When a neutral P interstitial in Na4HgP2 [R-3m] (28-atom cell, from the pure elements) is calculated with DFT-PBEsol, the formation energy is 1.16 eV.

When an Al$_{\mathrm{Y}}^{×}$ center in AlYO$_{3}$ [Imma, no. 74] (40-atom supercell, referenced to the pure elements) is calculated with DFT-PBEsol, the formation energy is 3.65 eV.

We ran r²SCAN+rVV10 on a V$_{\mathrm{Fe}}^{×}$ center in marcasite FeS$_{2}$ [Pnnm, no. 58] (S-rich environment, 24 atoms per supercell) (remark: doubtful: it includes the strain energy of another functional's geometry) and found that its formation energy is 1.06 eV.

When a Nb$_{\mathrm{Ta}}^{×}$ center in Nb$_{2}$TaN$_{3}$ [P$\bar{6}$m2, no. 187] (24-atom supercell, referenced to the pure elements) is calculated with DFT-PBE (remark: doubtful: it includes the strain energy of another functional's geometry), the formation energy is -0.03 eV.